HfO2 with the monoclinic P21/c structure, Ca acceptors on 3.12% of the cation sublattice, O-site vacancies (1.56%) providing charge compensation, epitaxial constraint: polar phase (111), biaxial strain +3%, orientation of lowest energy for this phase, 1 SQS, Hf31CaO63
functional: r2SCAN+rVV10
effective coordination number of Ca: 5.9
mean bond length of Ca: 2.282 Å
effective coordination number of Hf: 6.6
mean bond length of Hf: 2.126 Å
effective coordination number of O: 3.4
mean bond length of O: 2.127 Å